V_Al–H complex near the a-Al2O3/a-InGaZnO4 interface (d_int = 1.8 Å (in a-Al2O3, from interface #1)) was studied in HSE06 (remark: one site in one model; not checked against measurements), where its E_b(H) at constant q = -1 (vs. free H atom, E_b > 0 means bound) equals 4.80 eV. Within PBE0-D3(BJ)//ωB97X-D3(BJ), the gas-phase ion-pair formation e⁻ + Cr(CO)5(PH3) → Cr(CO)4(PH3)⁻ + CO⁺ + e⁻ (remark: not checked against measurements) is found to have a reaction threshold energy from thermochemistry at 0 K of 14.12 eV. Within RPBE on rescaled r²SCAN geometries, a freestanding 4.06-nm-thick (110)-oriented thin film of cubic ScAl in Pm-3m, No. 221 (17-monolayer film, J ∥ [001], 300 K) (remark: not checked against measurements) is found to have a G_ball/W of 19.5 G₀/nm, a ballistic Landauer conductance per cross-sectional area G/A of 0.369 ×10¹⁵ S/m², a ballistic conductance per unit area relative to bulk of 0.973 and a ratio of electrical conductivity to that of the bulk for a common constant relaxation time of 0.881. The recoil ejection of SiF from the surface of bare buckled-dimer Si(100)-p(2×2) + F (5.1 nm⁻²) (8.243 eV of recoil energy imparted along the outward normal to the entire SiF moiety, attached via 3 Si–Si bonds with its Si lying 1.51 Å beneath the topmost atom, 1.18 nm² simulation cell, 0 K, single run) was studied in r²SCAN molecular dynamics, where its surface-normal KE of SiF at 9.11 fs equals 7.25 eV, its surface-normal KE of SiF at 19.12 fs equals 5.14 eV, its surface-normal KE of SiF at 31.21 fs equals 3.27 eV, its surface-normal KE of SiF at 46.28 fs equals 2.42 eV, its surface-normal KE of SiF at 62.44 fs equals 1.87 eV and its surface-normal KE of SiF at 83.3 fs equals 1.27 eV. the aqueous cleavage of the Si-Ge bond of SiH2(OH)-GeH3 (a cluster model of SiGe) by OH⁻ with N(CH3)4⁺ (3 further explicit waters, etchant at 1 mol/L, its parts already together, associative path) was studied in r²SCAN-D4/SMD//B3LYP-D4 (remark: this method missed its lab check), where its reactant-complex free energy at 25 °C, referenced to the free reactants equals -25.1 kJ mol⁻¹, its Gibbs free energy of the first transition state (Si-O bond formation and H transfer) relative to the separated reactants at 25 °C equals 27.6 kJ mol⁻¹, its ΔG for forming the first intermediate, an adduct, from the separate reactants at 25 °C equals -0.9 kJ mol⁻¹, its relative free energy of TS2 at 25 °C (Si-Ge cleavage, separated reactants taken as zero) equals 1.5 kJ mol⁻¹, its ΔG(IM2) relative to isolated reactants (bond cleaved, new group on central atom, T = 25 °C) equals -40.1 kJ mol⁻¹ and its ΔG(separated reactants → H-transfer TS3) at 25 °C equals -34.3 kJ mol⁻¹. Hf on Ga's site next to Zn on Ga's site in beta-Ga2O3 in C2/m (in its lowest form at each charge) was studied in HSE06 (remark: its two charges lie on unlike sites or axes; not checked against measurements), where its transition level ε(+/0) measured from the VBM equals 0.60 eV, its pressure coefficient of the energy separation from the VBM up to the (+1/0) level equals -1 meV/GPa and its linear pressure coefficient of E_CBM − ε(+1/0) equals 47 meV/GPa. The band of the torsion of OH bonded to Hf (mixed with the Hf-O stretch of OH bonded to Hf; 3 modes per cell) on hydroxylated m-HfO2(-111) with 2.3 terminal and 2.3 bridging OH groups per nm² (cell area 1.3 nm²) was studied in PBEsol (remark: such values missed their lab check in r2SCAN+rVV10), where its intensity-weighted mean harmonic frequency equals 544 cm^-1. Within LAK on r²SCAN geometries, an In atom (neighbours O at 2.02, 2.06, 2.06, 2.15 and 2.47 Å; nearest metal In at 3.31 Å; 3.27 Å from the defect) at interstitial H (charge +1; as a hydroxyl; nearest metals In at 2.6 Å, In at 2.7 Å, In at 3.1 Å, In at 3.3 Å and In at 3.4 Å) in amorphous In2O3 (remark: such values missed their lab check, which had only other elements; a learned potential made the glass; includes a lasting rearrangement of the glass) is found to have a quadrupole coupling constant C_Q of ¹¹⁵In of 246 MHz and a η (EFG) of 0.82. An O atom (bonded to 1 In and 3 Ga; 3.59 Å from the defect) at an O vacancy (charge +2; the missing O was bonded to 1 In and 2 Ga; nearest metals Ga at 2.5 Å, In at 2.7 Å, In at 3.4 Å, Ga at 3.6 Å and Ga at 3.7 Å) in amorphous In-Ga-O with In:Ga = 1:5 was studied in LAK on r²SCAN geometries (remark: such values missed their lab check; a learned potential made the glass; includes a lasting rearrangement of the glass), where its ¹⁷O NMR quadrupolar coupling parameter C_Q equals 3.16 MHz. Boron replacing silicon next to boron replacing silicon in 4H-SiC (4H polytype, 0 charge state, C1 symmetry) was studied in r²SCAN, where its shortest B–C bond length at the defect equals 1.604 Å, its average B–C bond length (3 bonds) for the defect B atom farther from its nearest C equals 1.640 Å and its total magnetic moment (spin contribution) equals 0 μ_B. Within HSE06, Bi on In's site in zinc-blende InP in F-43m (net spin 0 μB at charge +2 and 1 μB at charge +1) (remark: such values missed their lab check) is found to have a ΔE_rel at q = +2, initial geometry q = +1 of 0.19 eV, a HR factor, q = +2, starting at the q = +1 geometry of 7.6, a 1D effective phonon energy ħΩ, charge +2, +2/+1 CCD of 24 meV, a ΔE_rel at q = +1, initial geometry q = +2 of 0.21 eV, a HR factor, q = +1, starting at the q = +2 geometry of 8.3 and a 1D effective phonon energy ħΩ, charge +1, +2/+1 CCD of 24 meV. the first transition state in the aqueous cleavage of the Al-O bond of [Al(OH)3-OSi(OH)3]⁻ (a cluster model of a silicate of Al) by H2O2 (keeping its O-O bond) (3 further explicit waters, etchant at 1 mol/L, a path on which the metal first binds the new group; at this point: Al-O forms and H transfer) was studied in ωB97M-V/SMD//B3LYP-D4, where its Al–O(leaving group) Wiberg bond index equals 0.54, its central Al atomic charge (IAO) equals 1.45 e, its IAO atomic charge on the departing O atom equals -1.09 e and its Wiberg bond index (WBI) for the incipient Al–O bond equals 0.30.